{"formula": "CuCdSeI", "sg": "P-3m1", "xc": "r2SCAN+D4", "ΔH_f [eV per atom]": -0.38}